1. hydroxylated m-HfO$_{2}$($\bar{1}$11) (2.3 terminal OH/nm², 2.3 bridging OH/nm²), MoF6 adsorbed, 1.31 nm² surface unit cell, gas-phase pressure of 10 Pa: transition-state theory on optB88-vdW//r2SCAN+rVV10 (remark: not checked against measurements; includes a rearrangement of the surface; the adsorbed molecule has a nearly broken bond; the reference surface relaxed to a lower form) log10 of the equilibrium fractional coverage of the molecular (non-dissociated) precursor state at 250 °C, ignoring its reactions 0.0